First-principles data

Crystal, Symmetry, System, Functional, Remark, Result, experiment
CrPt₂CoO₄, P-1, +1.6% biaxial strain in the (010) plane, PET-OMat-S (machine-learned potential), -, "energy relative to the unstrained cell 7.115 meV/atom; mean in-plane stress, positive in tension 6.249 GPa", -
bismuth scandate (BiScO₃), R3c, -1.5% biaxial strain in the (0001) plane, PBE, doubtful, hole mass (harmonic mean over directions) 2.207 m_e, -
Ga2Al2PAs3, P-4m2, -, optB88-vdW, -, mean electron mass 0.11 electron masses, -
BN, P-6m2, -, rev-vdW-DF2, -, energy of formation -1.37 eV per atom, BN (phase not stated): formation enthalpy -254.1 kJ/mol (298 K)
NbRu₂Mn, Fm-3m, -, SevenNet-0 (machine-learned potential), -, volume 15.0 Å³ per atom, -
ordered Hf₀.₅Zr₀.₅O₂, Pc, -3% biaxial strain in the (001) plane, PBEsol, -, volume 10.6 Å³ per atom, -
Co2PdNi2, R-3m, -1% biaxial strain in the (0001) plane, PBEsol, -, lattice constant a 2.512 Å; lattice constant c 30.86 Å; density 10.09 g/cm³; mean distance to the nearest neighbour 2.443 Å; shortest distance from Pd to its first shell of neighbours 2.512 Å; longest distance from Pd to its first shell of neighbours 2.631 Å, -
BTaC₂, P6₃mc, -, r2SCAN+rVV10, -, mean electron mass 0.12 electron masses, -
Cs₂TaNbO₆, P4/mmm, -, MACE-MPA-0+D3(BJ) (machine-learned potential), without LO-TO splitting, top optical phonon 686 cm⁻¹, -
lutetium oxychloride (LuOCl), P4/nmm, -, SCAN, -, volume 16.0 Å³ per atom, -
ordered InP₀.₅Sb₀.₅, P-4m2, -, LDA, -, volume 29.1 Å³ per atom, -
ordered Hf₀.₂₅Zr₀.₇₅O₂, R-3m, -, MACE-MPA-0+D3(BJ) (machine-learned potential), -, lowest optical phonon at the zone centre (negative if imaginary) 81.39 cm⁻¹, -
cubic perovskite PbMoO₃, -, on the lattice of BaMoO3, PW91, -, density of states within about 0.2 eV of the Fermi level 0.447 states/eV per atom, -
InGaAlP₃, P3m1, -, GFN1-xTB (tight binding), -, lowest optical phonon at the zone centre (negative if imaginary) 49.98 cm⁻¹, -
K₄SnS₄, P-43m, +0.75% biaxial strain in the (001) plane, RPBE, -, mean electron mass 0.45 electron masses, -
bismuth telluride (Bi₂Te₃), -, ultrathin sheet, PBEsol, -, lattice constant a 4.346 Å; mean distance to the nearest neighbour 3.080 Å; height between the outermost atoms 7.506 Å; shortest distance from Te to its first shell of neighbours 3.043 Å; longest distance from Te to its first shell of neighbours 3.229 Å, -